Simulation summary

According to HSE06, the Sn_Te defect in BiSbTe3 (P2/m, No. 10) (ordered-alloy host, defect on the 2n Wyckoff position with 1 Sb and 2 Bi neighbours (mean distance 3.04 Å)) has a nearest-neighbour Sn–Te distance, charge state +2 of 2.92 Å, an off-center distance of the Sn dopant, charge state +2 of 0.99 Å, a nearest-neighbour Sn–Te distance, charge state 0 of 2.96 Å, an off-center distance of the Sn dopant, charge state 0 of 0.40 Å, a nearest-neighbour Sn–Sb distance, charge state -2 of 3.00 Å and an off-center distance of the Sn dopant, charge state -2 of 0.46 Å.